Crystal  Space group  Method  Result
AcScO$_{2}$Se  No. 99  r2SCAN shifted to the HSE06 gap  threshold energy for direct absorption of 1 per micrometer 4.70 eV; computed absorption edge offset above E$_{g}$ 0.99 eV; threshold energy for direct absorption of 10 per micrometer 4.98 eV; direct absorption coefficient at 589 nm 0.00 per μm; photovoltaic efficiency limit of a 0.5 μm film from direct optical transitions 0.0 %
Ba$_{2}$PuTaO$_{6}$  No. 225  r²SCAN  saturation magnetic polarisation J$_{s}$ 0.37 T